Within PBEsol, V_Ti^{0} (14-fold site) in hexagonal Ti6IrGe2 (P-62m) (simulation box of 27 atoms) is found to have a density of states within about 0.4 eV of the Fermi level of 1.036 states/eV per atom. Within LDA+SOC, CuGaGe (F-43m) (remark: doubtful) is found to have a density of states within about 0.4 eV of the Fermi level of 0.340 states/eV per atom.